Within PBEsol, polar orthorhombic (Pca21) HfO2 with La on 12.5% of the cation sites and Nb on 12.5% of the cation sites (stress-free, one quasi-random Hf24La4Nb4O64 cell, uniform polarization reversal with oxygen crossing the cation planes, through Pbcm) (remark: the same calculation in r2SCAN+rVV10 missed its lab check; real films switch at far lower fields) is found to have an intrinsic coercive field from max. dE/dP along the path, forward switching of 14.6 MV/cm and an intrinsic switching field from the maximum slope of the energy path, backward of 14.7 MV/cm. Within r2SCAN+rVV10, orthorhombic (oIII, Pca2_1) Hf0.5Zr0.5O2 with 1.56% of its oxygen sites left vacant without charge compensation (unstressed, one Hf16Zr16O63 SQS, uniform polarization inversion, SA-type oxygen displacement across the cation planes, Pbcm structure on the path) (remark: this method missed its lab check; real films switch at far lower fields) is found to have an intrinsic coercive field from max. dE/dP along the path, forward switching of 14.8 MV/cm and an intrinsic switching field from the maximum slope of the energy path, backward of 14.8 MV/cm. erbium-doped HfO2 in the polar Pca2_1 phase, Er on 12.5% of cation sites with compensating V_O on 3.12% of O sites (unstressed, one Hf28Er4O62 SQS, uniform polarization inversion, SA-type oxygen displacement across the cation planes, Pbcm structure on the path) was studied in PBEsol (remark: the same calculation in r2SCAN+rVV10 missed its lab check; real films switch at far lower fields), where its intrinsic coercive field from max. dE/dP along the path, forward switching equals 24.9 MV/cm and its intrinsic switching field from the maximum slope of the energy path, backward equals 29.4 MV/cm. orthorhombic Pca2_1 HfO2 doped with Sn on 3.12% of the cation sites, with uncompensated vacancies on 3.12% of the O sites (unstressed, one Hf31SnO62 SQS, uniform polarization inversion, SA-type oxygen displacement across the cation planes, Pbcm structure on the path) was studied in r2SCAN+rVV10 (remark: this method missed its lab check; real films switch at far lower fields), where its intrinsic coercive field from max. dE/dP along the path, forward switching equals 21.0 MV/cm and its intrinsic switching field from the maximum slope of the energy path, backward equals 14.6 MV/cm.